Sc2Bi2Sb2Te9 in No. 8 by vdW-DF-cx (remark: doubtful: differences from other cells or methods may come from unequal k-meshes, smearings or other settings) => mean electron mass 0.93 m_e
magnesium cyanamide in No. 166 by r2SCAN meta-GGA => mean electron mass 0.94 m_e
Al5GaAsP5 in No. 146 by r2SCAN meta-GGA (remark: doubtful) => mean electron mass 0.34 m_e
BeCd2SeTe2 in No. 119 by rev-vdW-DF2 => mean electron mass 0.10 m_e
Zr4Pd4In2BiSb in No. 82 by r2SCAN meta-GGA (remark: doubtful) => mean electron mass 0.56 m_e
Hf2ZrS2Se4 in No. 12 by vdW-DF-C09 (remark: doubtful) => mean electron mass 0.47 m_e
hafnium trisulfide in No. 11 by rev-vdW-DF2 => mean electron mass 0.64 m_e
AgP2BiSe6 in No. 148 by r2SCAN+D3(BJ) => mean electron mass 0.25 m_e
Au2Cu2Al3InTe8 in No. 5 by DFT-LDA => mean electron mass 0.05 m_e
Zn2WMoN4 in No. 187 by r2SCAN meta-GGA => mean electron mass 0.50 m_e
Mg2CdZnO4 in No. 121 by DFT-LDA => mean electron mass 0.22 m_e
SrMg5Se6 in No. 12 by DFT (PBEsol) => mean electron mass 0.15 m_e
ordered AlP0.4As0.6 in No. 5 by r2SCAN+D4 (remark: doubtful) => mean electron mass 0.32 m_e
bismuth sulfobromide in No. 11, two-dimensional structure, 2 monolayers by r2SCAN+D3(BJ) => mean electron mass 0.28 m_e
KLiTe in No. 129 by r2SCAN+D3(BJ) => mean electron mass 0.27 m_e
Cu4La3SbO4S2Se2 in No. 107 by r2SCAN meta-GGA => mean electron mass 0.67 m_e